Simulation summary

Compound & Space group & System & Method & Remark & Result \\
\hline
tetragonal Bi2 Br1 O4 Tm1 & P4/mmm & at 600 K & r2SCAN meta-GGA & - & phonon frequency at which cumulative κ_lat reaches 50% of the total 58 cm-1; phonon frequency at which cumulative κ_lat reaches 90% of the total 323 cm-1 \\
hexagonal Ag1 Ba1 Sb1 & P6₃/mmc & - & r²SCAN and r²SCAN+rVV10 & - & max. polar LO freq. 159 cm-1 \\
RhPdGe2 & Pmc21 & - & r2SCAN meta-GGA & - & phonon cutoff energy 33 meV \\
monoclinic Bi1 Cu1 O1 Se2 Sr1 & P2₁/m & - & r²SCAN+SOC & The undoped crystal's own electrons and holes change the coefficient by 10 μV/K or more up to 10¹⁸ per cm³ at 600 K and up to 10¹⁹ at 900 K, and the second set's often at heavier doping and lower temperature too. Those values, of which some even have their sign reversed, hang on the gap, and on giving electrons and holes the same relaxation time. r2SCAN usually makes a gap too narrow. HSE06 gives these bands a gap of 1.40 eV & intrinsic Seebeck coefficient along the direction of highest electrical conductivity at 600 K -534 μV K⁻¹; intrinsic Seebeck coefficient along the direction of highest electrical conductivity at 900 K -362 μV K⁻¹; thermoelectric power of the undoped crystal along its second-best conducting axis at 600 K -65 μV K⁻¹; thermoelectric power of the undoped crystal along its second-best conducting axis at 900 K 11 μV K⁻¹; 600 K undoped thermopower along the axis of third-highest σ 478 μV K⁻¹; 900 K undoped thermopower along the axis of third-highest σ 452 μV K⁻¹ \\